Computed values

compound & space group & method & shortest distance from Ni to its first shell of neighbours [Å] & longest distance from Ni to its first shell of neighbours [Å] \\
\hline
monoclinic Ni$_4$SiGe$_3$ & No. 6 & r2SCAN & 2.259 & 2.841 \\
monoclinic PtPdNi$_2$Si$_4$ & No. 6 & PBE & 2.320 & 2.821 \\